Simulation summary

compound, symmetry, case, functional, remark, result
dissociation step *CCHCH2CHCCHCO → *CHCCHCH2CHC + *CO on the (111) facet of Pt, -, -, r2SCAN+rVV10//rev-vdW-DF2, not checked against measurements, reaction energy with each species adsorbed separately -0.38 eV
elemental tantalum, "Im-3m, cubic", Ca_Ta, r²SCAN, not checked against measurements; may not be converged with the cell's size, solution energy of Ca relative to bulk Ca 3.27 eV
zinc blende AlN with Li on 12.5% of the cation sites and V on 12.5% of the cation sites, -, "stress-free, one quasi-random Al36Li6V6N48 cell", r2SCAN+rVV10, -, N effective coordination number 3.8; mean bond distance of N to its bonded neighbours 1.883 angstrom
gaseous Ta((CH3)3CNH)Br4, -, -, ωB97X-D3(BJ), -, net dipole moment 4.80 D